Simulation summary

At the ωB97X-D3(BJ) level, the pre-reactive complex in the gas-phase insertion reaction of WOF$_4$ with SiH$_2$ to give WO(SiH$_2$F)F$_3$ (singlet state) shows an entropy relative to the separated reactants at 298 K and 1 bar of -114.6 J/(mol K), a bond length d_O–Si of the additional bond between the two reacting species of 2.05 angstrom, an O-Si Mayer bond order (extra bond between the reactants) of 0.36 and a Hirshfeld charge of the first reactant fragment of 0.18 e. According to ωB97X-D3(BJ), the pre-reactive complex in the gas-phase insertion reaction of Nb(CH$_3$)$_3$Cl$_2$ with SiH$_2$ to give Nb(SiH$_2$Cl)(CH$_3$)$_3$Cl (singlet state) has an entropy relative to the separated reactants at 298 K and 1 bar of -161.3 J/(mol K), a bond length d_Nb–H of the additional bond between the two reacting species of 1.96 angstrom, a Nb-H Mayer bond order (extra bond between the reactants) of 0.38 and a Hirshfeld charge of the first reactant fragment of 0.10 e. At the ωB97X-D3(BJ) (ωB97X-V for some structures) level, the product complex of the gas-phase reaction MoCl5 + Si(NH2)3 → MoCl4 + SiCl(NH2)3 (triplet; second reactant: a molecular model of a K centre, which is a threefold Si with an unpaired electron; surface modeled: silicon nitride) shows an entropy relative to the separated reactants at 298 K and 1 bar of -211.2 J/(mol K). At the ωB97X-D3(BJ) level, the product complex of the gas-phase abstraction TiCl4 + SiCl3 → TiCl3 + SiCl4 (doublet) shows an entropy relative to the separated reactants at 298 K and 1 bar of -144.3 J/(mol K), a bond length d_Ti–Cl of the additional bond between the two reacting species of 2.51 angstrom, a Ti-Cl Mayer bond order (extra bond between the reactants) of 0.40, a Hirshfeld charge of the first reactant fragment of -0.33 e and a total spin population on the atoms of the first reactant of 0.97. According to ωB97X-D3(BJ), an intermediate minimum on the potential energy surface for the gas-phase ligand exchange TiCl$_4$ + Al(CH$_3$)$_3$ → Ti(CH$_3$)Cl$_3$ + Al(CH$_3$)$_2$Cl (singlet, both breaking and forming bonds present) has an entropy relative to the separated reactants at 298 K and 1 bar of -184.9 J/(mol K), a bond length d_Ti–Al of the additional bond between the two reacting species of 2.63 angstrom, a Ti-Al Mayer bond order (extra bond between the reactants) of 0.24, a bond length d_Ti–C of the additional bond between the two reacting species of 2.45 angstrom, a Ti-C Mayer bond order (extra bond between the reactants) of 0.50 and a Hirshfeld charge of the first reactant fragment of -0.15 e. At the ωB97X-D3(BJ) (ωB97X-V for some structures) level, the reactant complex of the gas-phase reaction Ru(cymene) + Si(NH2)4 → RuH(NHSi(NH2)3)(cymene) (triplet; second reactant: a molecular model of an amino group; surface modeled: silicon nitride; cymene: p-cymene) shows an entropy relative to the separated reactants at 298 K and 1 bar of -171.4 J/(mol K). At the ωB97X-D3(BJ) level, the reactant complex of the gas-phase silylation Cu(iPr-amd) + Si2H6 → Cu(SiH3) + SiH3N(C(CH3)(NCH(CH3)2))(CH(CH3)2) (singlet; iPr-amd: N,N'-diisopropylacetamidinate) shows an entropy relative to the separated reactants at 298 K and 1 bar of -170.5 J/(mol K), a bond length d_Cu–Si of the additional bond between the two reacting species of 2.27 angstrom, a Cu-Si Mayer bond order (extra bond between the reactants) of 0.65 and a Hirshfeld charge of the first reactant fragment of 0.11 e. At the ωB97X-D3(BJ) level, the exit-channel complex of the gas-phase RuOF$_4$ + CH$_3$ → RuOF$_3$ + CH$_3$F abstraction (S = 1/2) shows an entropy relative to the separated reactants at 298 K and 1 bar of -109.3 J/(mol K), a Hirshfeld charge of the first reactant fragment of -0.24 e and a total spin population on the atoms of the first reactant of 1.00.